DFT results

With r2SCAN meta-GGA, we obtain for intermetallic Mn$_2$Co$_3$Al (Cmmm, #65) ((100)-plane biaxial strain: +2.25%) a density of states within about 0.2 eV of the Fermi energy of 0.499 states/eV per atom, a spin polarization near E$_F$ of 38.28 %, a maximum local spin moment of 3.083 Bohr magnetons, a strain-induced change in total energy of 14.54 meV atom⁻¹ and an average in-plane stress (tensile positive) of 8.525 GPa.
Calculations on CaMg2La (Fm-3m) with HISS yield a density of states within about 0.2 eV of the Fermi energy of 0.722 states/eV per atom and a ⟨v$_F$⟩ of 4.416 10⁵ m/s.
With TPSS, we obtain for intermetallic Co$_2$AuCu (P4/mmm, #123) a density of states within about 0.2 eV of the Fermi energy of 0.842 states/eV per atom, a ⟨v$_F$⟩ of 2.942 10⁵ m/s, a spin polarization near E$_F$ of -68.92 % and a maximum local spin moment of 1.798 Bohr magnetons.
With HSE06 hybrid DFT, we obtain for intermetallic Y$_2$PtCd (Fm$\bar{3}$m, #225) a density of states within about 0.2 eV of the Fermi energy of 0.430 states/eV per atom and a ⟨v$_F$⟩ of 6.407 10⁵ m/s.
Calculations on intermetallic Ni$_3$Al$_2$Bi (P$\bar{6}$m2, #187) with r2SCAN meta-GGA yield a density of states within about 0.2 eV of the Fermi energy of 0.403 states/eV per atom.
With HSE06+D3(BJ), we obtain for 3R-TaSe$_2$ (under 6 GPa) a density of states within about 0.2 eV of the Fermi energy of 0.579 states/eV per atom and a ⟨v$_F$⟩ of 3.890 10⁵ m/s.
With MS-B86bl, we obtain for ScPo (P6$_3$/mmc, #194) (remark: doubtful: it relaxed to a cell whose proportions differ from the given one's by over 8%) a density of states within about 0.2 eV of the Fermi energy of 0.827 states/eV per atom and a ⟨v$_F$⟩ of 2.849 10⁵ m/s.
With MS0, we obtain for intermetallic Y$_3$CuGa$_2$Al$_3$ (P$\bar{6}$2m, #189) a density of states within about 0.2 eV of the Fermi energy of 0.404 states/eV per atom.
With MS-PBEl, we obtain for intermetallic HfCdGa$_2$ (P4/mmm, #123) a density of states within about 0.2 eV of the Fermi energy of 0.323 states/eV per atom and a ⟨v$_F$⟩ of 7.751 10⁵ m/s.
With mBEEF, we obtain for the nickel tantalum fluoride NiTaF$_6$ (Fm$\bar{3}$m, #225) a density of states within about 0.2 eV of the Fermi energy of 2.317 states/eV per atom, a spin polarization near E$_F$ of -22.56 % and a maximum local spin moment of 1.444 Bohr magnetons.
With vdW-DF-cx, we obtain for intermetallic MgTaIr$_2$ (I4/mmm, #139) a density of states within about 0.2 eV of the Fermi energy of 0.249 states/eV per atom and a ⟨v$_F$⟩ of 7.346 10⁵ m/s.
Calculations on HfZrCoNi (Amm2) (-2% biaxial strain in the (001) plane) with r2SCAN+rVV10 yield a density of states within about 0.2 eV of the Fermi energy of 0.728 states/eV per atom, a ⟨v$_F$⟩ of 3.124 10⁵ m/s, a strain-induced change in total energy of 7.540 meV atom⁻¹ and an average in-plane stress (tensile positive) of -4.271 GPa.
With rVV10, we obtain for Pt$_2$ZrS$_4$Te$_2$ (P3m1, #156) (at the lattice parameters of Hf$_2$ZrS$_4$Te$_2$) a density of states within about 0.2 eV of the Fermi energy of 0.198 states/eV per atom.
Calculations on intermetallic Ni$_3$CuAl$_2$ (P4/mmm, #123) with vdW-DF3-opt1 yield a density of states within about 0.2 eV of the Fermi energy of 0.504 states/eV per atom.
Calculations on Mg2Y2LuIn (P-3m1) (-1.5% biaxial strain in the (0001) plane) with r2SCAN+SOC yield a density of states within about 0.2 eV of the Fermi energy of 0.709 states/eV per atom, a strain-induced change in total energy of 5.323 meV atom⁻¹ and an average in-plane stress (tensile positive) of -2.241 GPa.
With r2SCAN meta-GGA, we obtain for ZrIrIn5 (P4/mmm) a density of states within about 0.2 eV of the Fermi energy of 0.412 states/eV per atom.